Computed values

r2SCAN+rVV10 gives InPS4 in I-4 a ρ_calc of 3.16 g/cm3 and an atomisation energy per atom of 3.57 eV per atom. In the lab, InPS4 (I-4) shows a density of 3.177 g/cm³ (tetragonal, calculated from X-ray cell).